| Crystal | Space group | System | Theory | Remark | Magnetic moment [μB per atom] |
|---|---|---|---|---|---|
| FeCo3Ni3 | R3m | - | optPBE-vdW | - | 1.28 |
| Rh₂CoAl | - | (112̄0)-oriented film, thickness ~8 Å, Ga replacing the outermost Al atoms | DFT-PBEsol | - | 0.38 |
| Cr₂MoVN₄ | P6̄m2 | (112̄0) facet, slab thickness = 4.1 Å | DFT-r2SCAN | doubtful: the run may have ended in a false, metastable or unconverged electronic or spin state | 0.66 |
| VSn₂TaTe₂Se₆ | Pm | - | r2SCAN+D3(BJ) | - | 0.10 |
| ScTiNi | P-62m | (10-10) surface, 3.6 Å film | DFT-HSE06 | - | 0.50 |
| NaSmSe₂ | R3̄m | - | DFT-HSE06 | - | 1.25 |
| Pd₂NiF₈ | C2/m | (100) facet, slab thickness = 8.9 Å | WC | not the ground state; doubtful | 0.16 |
| Ru₄CoAu₄ | I4/mmm | - | DFT-HSE06 | - | 0.91 |
| Co₆Pd₂FeNi | Amm2 | - | BEEF-vdW | - | 1.39 |
| SrCoNiP₂ | I4̄m2 | - | OFR2 | - | 0.20 |
| SrAgVTe₃ | P2₁/m | (100) facet, slab thickness = 7.6 Å | DFT (LDA) | - | 0.33 |
| ScTiCo₂ | P4/mmm | (110) facet, slab thickness = 6.3 Å | rMS-RPBEl | doubtful | 0.18 |
| Ta₂NbCo₂Mo₄ | C2/m | - | EV93 | - | 0.33 |
| Mn3Cr5Co4Ge4 | P-43m | - | LDA (VWN) | doubtful | 0.45 |
| MnPt₂Cu₆ | C2/m | (100) facet, slab thickness = 21.0 Å | DFT-r2SCAN | not the ground state | 0.48 |
| U4Ir4GaSn | P4/m | - | MS0 | - | 0.19 |
| RhWO5 | Pmma | - | DFT-HSE06 | - | 0.15 |
| CoNi2Cu5 | R3m | - | DFT-r2SCAN | - | 0.36 |
| NaPrTiO4 | P4/nmm | (100) surface, 3.7 Å film | r2SCAN+SOC | - | 0.28 |
| Fe₅Pt₂PdNi₂ | Pmmm | (110) facet, slab thickness = 6.4 Å | DFT-r2SCAN | - | 1.79 |
| NpSeO₅ | P2₁/m | 2D form, 2-layer-thick film | EV93 | - | 0.14 |
| BaIrSbO6 | P312 | (11-20) surface, 10.6 Å film | DFT-r2SCAN | - | 0.11 |
| NbNi8 | I4/mmm | - | DFT-PBEsol | - | 0.09 |
| CsCrSe₂ | R3̄m | (112̄0) facet, slab thickness = 7.7 Å | DFT-r2SCAN | - | 0.75 |
| manganese fluorotitanate | Fm3̄m | (001) facet, slab thickness = 15.8 Å | DFT-PBEsol | - | 0.62 |
| IrNi₆Cu₂Ag₃ | Immm | - | optPBE-vdW | - | 0.15 |
| Fe₂Ni₁₀AsP | I4/mmm | - | mBEEF | - | 0.73 |
| Sr3MnSnO7 | I4mm | - | DFT-PBEsol | not the ground state | 0.25 |
| Sc3Co2Pd | P4/mmm | (110) surface, 4.4 Å film | DFT-HSE06 | - | 0.19 |
| Ti₅Ga₃ | I4/mcm | (101) facet, slab thickness = 8.9 Å | DFT-PBEsol | - | 0.20 |
| Ru₂CoNi | P6̄m2 | (112̄0) facet, slab thickness = 6.5 Å | DFT-r2SCAN | - | 0.79 |
| AmOCl | P4/nmm | (101) surface, 13.6 Å film | DFT-PBEsol | - | 2.00 |